Calculated properties

- Ir₅Co (Amm2), spins up-up-down-down: OFR2 (remark: doubtful) ΔE with respect to the parallel-spin start 7.941 meV per Co atom